{"compound": "Cs2Te", "space_group": "Pnma", "method": "r2SCAN meta-GGA", "volume [A^3/atom]": 53.2}
{"compound": "SnBiAsTe", "space_group": "#164", "method": "vdW-DF3-opt2", "density [g/cm³]": 7.26, "ΔE vs. competing phases [meV per atom]": 60, "electronic DOS g(EF) [per eV per atom]": 0.07}
{"compound": "MgHfIr2", "space_group": "#123", "method": "r2SCAN meta-GGA", "density [g/cm³]": 15.15, "cohesive energy [eV/atom]": 6.45, "electronic DOS g(EF) [per eV per atom]": 0.212}
{"compound": "Tl2BaTe2", "space_group": "#164", "method": "r2SCAN+rVV10", "volume [A^3/atom]": 40.1}